DFT results

4H-SiC (P63mc), S on C's site next to a vacancy of Si, on the hexagonal site of C and the quasi-cubic site of Si, net spin 2 μB at charge 0 and 1 μB at charge -1 | r²SCAN (remark: the spin is unsure) | configuration-coordinate difference ΔQ between the q = 0 and q = -1 equilibrium geometries: 0.74 amu^½ Å | largest atom displacement on changing charge state, 0/-1: 0.05 Å
B4 zinc(II) oxide, vacancy-fluorine pair (V_Zn–F_O), net spin 2 μB at charge +1 and 1 μB at charge 0 | HISS | configuration-coordinate difference ΔQ between the q = +1 and q = 0 equilibrium geometries: 2.82 amu^½ Å | largest atom displacement on changing charge state, +1/0: 0.18 Å
rhombohedral LAO, magnesium on the aluminum site (Mg_Al), net spin 2 μB at charge +1 and 1 μB at charge 0 | DD-r²SCAN | configuration-coordinate difference ΔQ between the q = +1 and q = 0 equilibrium geometries: 2.77 amu^½ Å | largest atom displacement on changing charge state, +1/0: 0.19 Å
α-gallium(III) nitride, vacancy-iron pair (V_N–Fe_Ga), net spin 5 μB at charge +3 and 4 μB at charge +2, in a metastable form at charge +2 | HISS | configuration-coordinate difference ΔQ between the q = +3 and q = +2 equilibrium geometries: 4.03 amu^½ Å | largest atom displacement on changing charge state, +3/+2: 0.48 Å
rutile (titania), mercury on the titanium site (Hg_Ti), net spin 1 μB at charge +1 and 0 μB at charge 0 | HSE06 (remark: one charge is never the lowest (negative U); depends on the cell's size) | configuration-coordinate difference ΔQ between the q = +1 and q = 0 equilibrium geometries: 2.29 amu^½ Å | largest atom displacement on changing charge state, +1/0: 0.14 Å
zinc-blende gallium(III) arsenide, vacancy-silicon pair (V_As–Si_As), net spin 1 μB at charge -1 and 0 μB at charge -2, in a metastable form at charge -1 | DD-r²SCAN (remark: one charge is never the lowest (negative U); the pair isn't bound at some charges) | configuration-coordinate difference ΔQ between the q = -1 and q = -2 equilibrium geometries: 9.96 amu^½ Å | largest atom displacement on changing charge state, -1/-2: 0.78 Å
β-silicon nitride, hydrogen-silicon pair (H_i–Si_N), on the N site with 3 Si neighbours at a mean 1.74 Å, net spin 0 μB at charge 0 and 1 μB at charge -1 | r²SCAN (remark: one charge is never the lowest (negative U)) | configuration-coordinate difference ΔQ between the q = 0 and q = -1 equilibrium geometries: 3.59 amu^½ Å | largest atom displacement on changing charge state, 0/-1: 1.19 Å
V_In close to the interface of HfO2 and In-terminated InAs(001), 3.5 Å into the InAs from interface 2, the lower cation-terminated (001) face of InAs against HfO2, at a site bonded to 4 As | HSE06 (remark: one site in one model; one charge is only metastable; the defect moves or rebonds away from this site; not converged with the cell's size; this method missed its lab check; includes rebonding) | configuration-coordinate difference ΔQ between the +1 and -1 charge states: 31.1 amu^½ Å
N on O's site near the interface of amorphous HfO2 on amorphous InGaZn4O7, 4.0 Å into the amorphous InGaZn4O7 from interface 2, at a site bonded to 1 Ga + 2 Zn | HSE06 (remark: one site in one model; the glass itself may hold the carrier; not converged with the cell's size; this method missed its lab check; includes rebonding) | configuration-coordinate difference ΔQ between the +2 and 0 charge states: 18.0 amu^½ Å
c-BN, Zn-for-B substitution, total magnetization (μB): 1 for q = 0, 0 for q = -1 | HSE06 | configuration-coordinate difference ΔQ between the q = 0 and q = -1 equilibrium geometries: 0.49 amu^½ Å | largest atom displacement on changing charge state, 0/-1: 0.04 Å
O vacancy near the SiO2 interface on the polar faces of 4H-SiC (model 3), 5.2 Å into the amorphous SiO2 from interface 2, the C face, (000-1), of 4H-SiC against SiO2, at a site bonded to 2 Si | HSE06 (remark: one site in one model; a metastable level; this method missed its lab check; includes rebonding) | configuration-coordinate difference ΔQ between the +1 and 0 charge states: 13.4 amu^½ Å
beta-gallium(III) oxide, beryllium on the gallium site (Be_Ga), on the Ga site with 4 O neighbours at a mean 1.84 Å, net spin 2 μB at charge +1 and 1 μB at charge 0 | HISS (remark: the same atoms are lower as another defect) | configuration-coordinate difference ΔQ between the q = +1 and q = 0 equilibrium geometries: 2.88 amu^½ Å | largest atom displacement on changing charge state, +1/0: 0.24 Å